First-principles data

At the r2SCAN+rVV10 level, the reaction O-SiMe2(OMe)* + O3 → O-SiMe(OMe)(OOOMe)* (oxidant's insertion; following O-H* + SiMe2(OMe)2 → O-SiMe2(OMe)* + MeOH; the grafted Si is bonded to one O of the surface) on hydroxylated (101) surface of α-cristobalite SiO2, 4.9 OH nm⁻², all single silanols (in-plane supercell area 1.63 nm²) shows a ZPE contribution to the surface reaction barrier Ea, referenced to the adsorbed reactant of -0.02 eV, a change in the transition-state energy on including ZPE, versus separated reactants of 0.01 eV, a ΔZPE_ads before reaction of 0.03 eV and a ZPE correction to the reaction energy, separated reactants → product of 0.16 eV. According to r2SCAN+rVV10, the reaction SnH3* + H* → SnH2* + H2(g) (elimination from an adsorbed fragment; the group's H leaves with the other site's H) at the two atoms of one dimer (Ge-SnH3 and Ge-H) on otherwise H-covered Ge(001) with a (2×1) reconstruction (in-plane supercell area 2.56 nm²) has a zero-point correction to the activation barrier of -0.05 eV.